Calculated properties

## gaseous Si(SiMe3)Cl, name: chloro(trimethylsilyl)silicon
ωB97M-V//ωB97X-D3(BJ) results
remark: not checked against measurements
ionization energy (adiabatic): 7.32 eV

## gaseous BCl(OPh), name: chloro(phenoxo)boron
ωB97M-V//ωB97X-D3(BJ) results
remark: not checked against measurements
ionization energy (adiabatic): 6.39 eV

## gaseous TaF3(SMe), name: trifluoro(methanethiolato)tantalum
ωB97M-V//ωB97X-D3(BJ) results
remark: not checked against measurements
ionization energy (adiabatic): 7.01 eV

## gaseous CF3CH2OH, name: 2,2,2-trifluoroethanol
r²SCAN-D4//ωB97X-D3(BJ) results
ionization energy (adiabatic): 10.59 eV

## gaseous CH2, name: methylene
B2GP-PLYP-D3(BJ)//ωB97X-D3(BJ) results
ionization energy (adiabatic): 10.25 eV
adiabatic electron affinity: 0.56 eV

## gaseous NH, name: imidogen
B2GP-PLYP-D3(BJ)//ωB97X-D3(BJ) results
remark: a ground state's spin is unsure
ionization energy (adiabatic): 13.52 eV

## gaseous GaF3, name: gallium trifluoride
B2GP-PLYP-D3(BJ)//ωB97X-D3(BJ) results
remark: not checked against measurements
ionization energy (adiabatic): 14.05 eV
electron affinity at the fixed neutral geometry: 0.65 eV
adiabatic electron affinity: 1.81 eV
vertical detachment energy of the anion: 3.19 eV

## gaseous Me2C=CH2, name: isobutene
r²SCAN-D4//ωB97X-D3(BJ) results
ionization energy (adiabatic): 8.74 eV

## gaseous TaCl3(SMe), name: trichloro(methanethiolato)tantalum
ωB97M-V//ωB97X-D3(BJ) results
remark: not checked against measurements
ionization energy (adiabatic): 7.00 eV

## gaseous BMe2(iPr), name: isopropyldimethylborane
r²SCAN-D4//ωB97X-D3(BJ) results
ionization energy (adiabatic): 8.55 eV

## gaseous RuI2, name: ruthenium diiodide
PBE0-D3(BJ)//ωB97X-D3(BJ) results
remark: not checked against measurements; a ground state's spin is unsure
ionization energy (adiabatic): 8.73 eV

## gaseous RuO, name: ruthenium monoxide
r²SCAN-D4//ωB97X-D3(BJ) results
remark: not checked against measurements; a ground state's spin is unsure
ionization energy (adiabatic): 9.14 eV

## gaseous FeO(OH)2, name: dihydroxooxoiron
r²SCAN-D4//ωB97X-D3(BJ) results
remark: not checked against measurements; a ground state's spin is unsure
ionization energy (adiabatic): 9.74 eV

## gaseous Ir(NH2), name: amidoiridium
ωB97M-V//ωB97X-D3(BJ) results
remark: not checked against measurements
ionization energy (adiabatic): 8.05 eV
electron affinity at the fixed neutral geometry: 0.66 eV
adiabatic electron affinity: 0.89 eV
vertical detachment energy of the anion: 1.05 eV

## gaseous GaH2(NEt2), name: (diethylamido)dihydridogallium
CCSD(T)//ωB97X-D3(BJ) results
remark: not checked against measurements
ionization energy (adiabatic): 7.82 eV

## gaseous InMe(NSi2H6), name: (disilylamido)(methyl)indium
ωB97M-V//ωB97X-D3(BJ) results
remark: not checked against measurements
ionization energy (adiabatic): 6.32 eV

## gaseous AsH2, name: arsenic dihydride
r²SCAN-D4//ωB97X-D3(BJ) results
ionization energy (adiabatic): 9.67 eV

## gaseous Ru(MeCp), name: (methylcyclopentadienyl)ruthenium
B2GP-PLYP-D3(BJ)//ωB97X-D3(BJ) results
remark: not checked against measurements
ionization energy (adiabatic): 5.42 eV
electron affinity at the fixed neutral geometry: 0.47 eV

## gaseous GeHPh, name: hydrido(phenyl)germanium
ωB97M-V//ωB97X-D3(BJ) results
remark: not checked against measurements
ionization energy (adiabatic): 8.02 eV

## gaseous Zn(OtBu), name: (tert-butoxo)zinc
B2GP-PLYP-D3(BJ)//ωB97X-D3(BJ) results
remark: not checked against measurements; the ion is at best metastable
ionization energy (adiabatic): 7.98 eV

## gaseous WF3, name: tungsten trifluoride
PBE0-D3(BJ)//ωB97X-D3(BJ) results
remark: not checked against measurements; includes a large, rough spin-orbit shift; a ground state's spin is unsure
ionization energy (adiabatic): 8.52 eV

## gaseous TiF4, name: titanium tetrafluoride
B2GP-PLYP-D3(BJ)//ωB97X-D3(BJ) results
remark: not checked against measurements
ionization energy (adiabatic): 14.41 eV
electron affinity at the fixed neutral geometry: 0.59 eV
adiabatic electron affinity: 1.63 eV
vertical detachment energy of the anion: 2.57 eV